DFT results

hexagonal ZrMoN₂ (space group No. 187), (0001) plane strained biaxially by -1%; PBEsol; volume 10.6 Å³/atom
B1 strontium sulfide; HSE06; calculated smallest direct gap 3.924 eV; vs experiment: smallest direct gap 4.83 eV (NaCl type, single crystal, 2 K, direct gap at X point)
cubic lanthanum arsenide (LaAs) (space group No. 225), using the LaP cell parameters; LDA (remark: doubtful); density of states within about 0.2 eV of the Fermi level 0.132 states/eV per atom
In2GaPAs2 (space group P3m1); PET-OMAD-S (machine-learned potential); energy of formation -0.20 eV/atom
In3GaO6 (space group R3), +1.2% biaxial strain in the (11-20) plane; PBEsol; volume 12.1 Å³/atom
CoBi2GeO6 (space group R3), -1.5% biaxial strain in the (0001) plane; LDA; volume 11.4 Å³/atom
cubic HfNiSi (space group No. 216); PBEsol (remark: doubtful); static permittivity 24.2
rhombohedral BaCdF₂Cl₂ (space group No. 166); PBE; volume 23.6 Å³/atom
tetragonal HfV₂H₄ (space group No. 88), (100) plane strained biaxially by +1%; PBE; density of states within about 0.4 eV of the Fermi level 0.494 states/eV per atom; energy relative to the unstrained cell 1.143 meV/atom; mean in-plane stress, positive in tension 2.369 GPa
WMo (space group Ama2), -1.2% uniaxial strain along [010]; EAM (force field); volume 16.5 Å³/atom
tetragonal Zr₂GeSiO₈ (space group No. 82); RPBE; calculated smallest direct gap 4.352 eV
tetragonal Sr₂ZrSnO₆ (space group No. 123); PBE; volume 14.1 Å³/atom